DFT results

TiSnP2O8 (P21/m); r2SCAN+rVV10; elastic constant C44: 43.9 GPa; elastic constant C55: 36.2 GPa; elastic constant C66: 12.5 GPa; elastic constant C15: 20.3 GPa; elastic constant C25: 23.6 GPa; elastic constant C35: 20.8 GPa